Ta (Im-3m), free-standing 1.15 nm thick (111) film, 12 atomic layers | RPBE on rescaled r2SCAN geometries (remark: functionals differ widely on its moments) | density of states at the Fermi level: 1.35 states/(eV atom)
alpha-Si3N4 (P31c), Fe on Si's site, on the 6c site with 4 N neighbours at a mean 1.74 Å, in the growth that favours it most, with chemical potentials relative to the elements of 0 eV for Fe and -1.6 eV for Si | r2SCAN with HSE06 band edges (remark: an unsure finite-size correction; not checked against measurements) | defect formation energy ΔH<sub>D</sub>,q (q = -3, E<sub>F</sub> = E<sub>V</sub>): 15.57 eV | defect formation energy ΔH<sub>D</sub>,q (q = -4, E<sub>F</sub> = E<sub>V</sub>): 21.85 eV
Si<sub>0.5</sub>Ge<sub>0.5</sub>(100)(2×1) with one F per dimer atom, etch step F2(g) → 2 F (together on a further Si), with the surface's Ge-Si and Si-F parted (the first reaction of F2 near the Ge-Si back bond of (*Si)GeF3; once the site has reacted with 2 F2), Si site with initial d(Si–Si) = 2.35, 2.37, 2.37 Å and d(Si–Ge) = 2.38 Å, 1.22 nm² supercell | ωB97M-V//r2SCAN+rVV10 (remark: not checked against measurements; one random arrangement of the alloy) | binding energy of the reactant on the surface before reaction (negative if bound): -0.13 eV | ΔE<sub>rxn</sub> (separated reactants → product): -7.00 eV
F-Si(100) surface (2×1, 1 F on each dimer atom), etch step (*Ge)(*Si)(*SiF)SiF + HF(g) → (*Si)(*SiF)SiF2 + *GeH (HF breaking the Si-Ge back bond; Ge in place of one of the site's Si neighbours), in-plane cell area of 1.18 nm² | r2SCAN+rVV10 | Si-F distance at the transition state (a bond that the reaction forms): 1.89 Å | Ge-H distance at the transition state (a bond that the reaction forms): 1.99 Å | fluorine–hydrogen separation in the transition state for the bond that breaks: 1.04 angstrom | silicon–germanium separation in the transition state for the bond that breaks: 2.83 angstrom | lower bound on the imaginary frequency of the transition state: 340 1/cm
free-standing HfO<sub>2</sub> slab (parent phase: monoclinic P21/c, orientation: (001), cation layers: 5), clean slab | HSE06 on r2SCAN+rVV10 geometries (remark: not checked against measurements; the k-mesh can miss a band edge) | average ionization potential of the two surfaces: 8.11 eV | mean electron affinity of the two faces: 2.85 eV | computed E<sub>g</sub> (counting any surface states): 5.3 eV
Ru(0001)-(2×2) with 0.25 ML of O in hcp sites, C atom (in C2H5; bonded to 2 H and C, and to Ru of the surface) of reacted GaEt3 (split into C4H10Ga (on Ru) and C2H5 (on Ru)), adsorption density 0.99 nm⁻² | r2SCAN ΔSCF on r2SCAN+rVV10 geometries (remark: not checked against measurements; other products may be lower) | core-level C 1s binding-energy shift (relative to C bonded to 2 H, C and Ga in gaseous GaEt3, after adding the adsorbate-free surface's work function): -1.56 eV | initial-state part of the C 1s shift (relative to C bonded to 2 H, C and Ga in gaseous GaEt3, after adding the adsorbate-free surface's work function): 1.24 eV | final-state (screening) part of the C 1s shift (relative to C bonded to 2 H, C and Ga in gaseous GaEt3, after adding the adsorbate-free surface's work function): -2.80 eV
α-quartz SiO<sub>2</sub>(0001) surface with a geminal silanol density of 9.7 nm⁻², ordered monolayer of the silanetriol C6H8O3Si (O-H* + R-Si(OH)3 → O-Si(OH)2R* + H2O, R = phenyl), molecules packed at 3.25 per nm², 2 to a cell | r2SCAN+rVV10 on rev-vdW-DF2 geometries (remark: not checked against measurements; the silanes aren't cross-linked) | ΔE<sub>rxn</sub> per molecule (vs uncoated surface + gas, negative if favourable): -0.72 eV
[Fe(C<sub>3</sub>H<sub>4</sub>N<sub>2</sub>)(H<sub>2</sub>O)<sub>5</sub>]2+ (solvent: water), octahedral, quintet, ligand bound by 1 ring N, protonated at ring N; ligand, in any protonation state: imidazole | ωB97M-V/SMD//B3LYP-D4 with no outer waters | Fe–N(ring) Wiberg bond index: 0.24 | WBI(Fe–OH₂): 0.15
amorphous-phase InGaZnO<sub>4</sub>, Ga atom (neighbours O at 1.82, 1.84 and 1.87 Å; H at 1.59 Å; nearest metal In at 2.87 Å; 1.59 Å from the defect) at an O vacancy holding one H (charge -1; as H on metal; the missing O was bonded to 1 In, 2 Ga and 1 Zn; nearest metals Ga at 1.8 Å, Ga at 2.1 Å, In at 2.3 Å, Zn at 2.4 Å and In at 3.7 Å) | r2SCAN ΔSCF (remark: not checked against measurements; a learned potential made the glass; metals trap two of the electrons, and in HSE06 such forms are almost never as stable as charge +1; without the cell's charged background, about 0.2 eV higher per unit of positive charge) | gallium 2p core-level binding energy minus its mean value in the film without defects: -0.30 eV
reaction SnH<sub>2</sub>Br(g) + e⁻ → SnHBr⁺(g) + H(g) + 2e⁻ | PBE0-D3(BJ)//ωB97X-D3(BJ) (remark: not checked against measurements) | thermodynamic energy threshold E<sub>thr</sub> at 0 K: 10.42 eV
the aqueous equilibrium [CoF3(H2O)3]⁻ ⇌ [CoF3(OH)(H2O)2]²⁻ + H⁺ | ωB97M-V/SMD//B3LYP-D4 with 12 explicit outer waters (remark: this method missed its lab check; the method's mean absolute error on like measurements is 1.6 log units) | −log₁₀ K<sub>a</sub> (T = 25 °C): 16.2 | standard reaction Gibbs energy at 25 °C: 92.7 kJ/mol
loss of one H atom from adsorbed CH<sub>2</sub>CH<sub>2</sub>OH to the W(110) surface, leaving CH<sub>2</sub>CHOH* and H* | optB88-vdW//rev-vdW-DF2 (remark: not checked against measurements) | ΔE<sub>r</sub> (each adsorbed species calculated separately): -0.48 eV
reaction AlH2(Cp)* → AlH2* + (Cp)* on Al/Ni-terminated NiAl(110) | harmonic transition-state theory on rev-vdW-DF2 (remark: this method missed its lab check on barriers; no saddle was found on the path) | log10 of the rate constant of the forward reaction in s⁻¹ at 200 °C: 6.4 | log10 of the rate constant of the forward reaction in s⁻¹ at 300 °C: 7.5 | log10 of the rate constant of the forward reaction in s⁻¹ at 400 °C: 8.3 | log10 of the reverse reaction rate per site in s⁻¹ at unit coverages and 300 °C: 10.5 | log10 γ at 300 °C, γ = reaction probability per gas-surface collision: 0.0
dissociation of MnBr(CO)2⁻ into Mn(CO)2⁻ and Br in the gas phase | ωB97M-V//ωB97X-D3(BJ) (remark: not checked against measurements; a ground state's spin is unsure; spin-contaminated) | fragmentation energy at 0 K: 4.79 eV
tetragonal PbTiO<sub>3</sub>(001) film (space group P4mm) between two short-circuited RuO<sub>2</sub>-terminated SrRuO<sub>3</sub>(001) electrodes, abrupt interfaces, cubic perovskite SrRuO<sub>3</sub> strained to match a single-domain, PbO-terminated film of 17 cation planes, biaxial film strain -3% | PBEsol with a finer k-mesh on r2SCAN+rVV10 geometries (remark: the same calculation in r2SCAN+rVV10 missed its lab check; sensitive to spin; carriers spilled into the film in r2SCAN+rVV10, so barriers and fields reflect a pinned band edge, not the interface; includes any change in the interface's bonding) | electron barrier change ΔΦ<sub>n</sub> upon polarization switching (away from the electrode minus toward it): 1.60 eV
amorphous indium zinc oxide with an atomic In:Zn ratio of 1:5, Zn atom (neighbours O at 1.91, 1.94, 1.99 and 2.00 Å; nearest metal Zn at 2.88 Å; 5.05 Å from the defect) at an O vacancy (charge +1; the missing O was bonded to 4 Zn; nearest metals Zn at 1.9 Å, Zn at 1.9 Å, Zn at 2.0 Å, Zn at 2.1 Å and Zn at 3.5 Å) | HSE06 on r2SCAN geometries (remark: not checked against measurements; a learned potential made the glass; it may ionize in a larger cell; the isotropic part lacks core polarization; this form is never the stable one in HSE06) | zinc-67 isotropic hyperfine constant: 15.4 MHz | ⁶⁷Zn hyperfine coupling A<sub>xx</sub> (smallest-magnitude principal value): 14.2 MHz | ⁶⁷Zn HFC tensor principal value of intermediate magnitude: 14.6 MHz | largest-magnitude ⁶⁷Zn A-tensor principal component: 17.4 MHz
a-In–Ga–Zn–O with cation ratio In:Ga:Zn = 2:1:2, O atom (bonded to 2 In and 1 Ga; to 2 In, 1 Ga and 1 Zn without the defect; 2.97 Å from the defect) at an O vacancy (charge +2; the missing O was bonded to 2 Ga and 1 Zn; nearest metals Zn at 2.1 Å, Ga at 2.3 Å, Ga at 2.8 Å, Zn at 3.1 Å and In at 3.1 Å) | HSE06 on r2SCAN geometries (remark: such values missed their lab check; a learned potential made the glass) | electric quadrupole coupling constant C_Q of the O-17 nucleus: -4.08 MHz
Mo(110) with adsorbed Si<sub>2</sub> | RPBE//rev-vdW-DF2 (remark: the same calculation in rev-vdW-DF2 missed its lab check) | formation energy referenced to gas-phase SiH<sub>4</sub> and H<sub>2</sub>: -1.87 eV
silicon–hydrogen bond cleavage by the OH⁻ ion in water for silicon modeled as a Si(SiH<sub>3</sub>)<sub>3</sub>-H cluster, with 3 extra explicit water molecules and 1 M etchant, via an associative route | r2SCAN-D4/SMD//B3LYP-D4 (remark: this method missed its lab check; the change with temperature is unreliable) | decadic logarithm of the Eyring–Polanyi rate per bond in s⁻¹ at 80 °C with etchant at 1 mol dm⁻³: 1.9
an isolated pair of neutral Pd and Au atoms, lowest electronic state found, head-on collision, by centre-of-mass energy | scalar-relativistic PBE0 (remark: not checked against measurements) | minimum internuclear distance at a collision energy of 1 eV: 2.005 angstrom | minimum internuclear distance at a collision energy of 3 eV: 1.904 angstrom | minimum internuclear distance at a collision energy of 10 eV: 1.723 angstrom | minimum internuclear distance at a collision energy of 30 eV: 1.504 angstrom | minimum internuclear distance at a collision energy of 100 eV: 1.233 angstrom | minimum internuclear distance at a collision energy of 300 eV: 0.985 angstrom
an adatom of I on free-standing monolayer h-BN | r2SCAN+rVV10+SOC (remark: such values missed their lab check) | (+1/0) level relative to the valence band maximum: -0.92 eV | CTL (+1/0) w.r.t. vacuum: -6.96 eV | (0/-1) level relative to the valence band maximum: 2.33 eV | CTL (0/-1) w.r.t. vacuum: -3.71 eV
a Si dangling bond (backed by two Si and one O) near the interface of HfO2/SiO2 on Si(001), 0.6 Å into the Si from interface 1, the upper (001) face of Si against SiO2, total charge +1, reaction: Si-H + H on an anion → bare Si + H2 | DFT-r2SCAN (remark: one path at one site in one model; only H's modes are counted; the same calculation in HSE06 missed its lab check) | ΔZPE of the forward barrier for H: -0.108 eV | zero-point energy correction to the forward activation energy, with deuterium: -0.077 eV | zero-point correction to the reverse barrier with hydrogen: 0.056 eV | change in reverse barrier height due to zero-point energy, D case: 0.039 eV | zero-point vibrational energy (ZPVE) correction to the energy of reaction, with H: -0.164 eV | ZPE correction to ΔE<sub>rxn</sub> with D in place of H: -0.116 eV
t-ZrO<sub>2</sub>:Bi (P42/nmc) with 18.8% Bi on the cation sublattice and 4.69% charge-compensating V_O on the O sublattice, fully relaxed, single Zr<sub>26</sub>Bi<sub>6</sub>O<sub>61</sub> SQS | DFT-HSE06 (remark: not checked against measurements; the tetragonal cell is distorted, and is tetragonal only on average; the cell is held, and may deform if free) | ε<sub>∞</sub> (mean): 4.93
a-In–Ga–Zn–O with cation ratio In:Ga:Zn = 1:1:2, O atom (bonded to 1 Ga and 2 Zn; to 1 In, 1 Ga and 2 Zn without the defect; 3.17 Å from the defect) at interstitial H (charge +1; as a hydroxyl; nearest metals Zn at 2.3 Å, In at 2.6 Å, In at 2.8 Å, Ga at 2.8 Å and Zn at 3.3 Å) | DFT-r2SCAN (remark: such values missed their lab check; a learned potential made the glass) | electric quadrupole coupling constant C_Q of the O-17 nucleus: 2.47 MHz | quadrupolar asymmetry parameter η<sub>Q</sub>: 0.48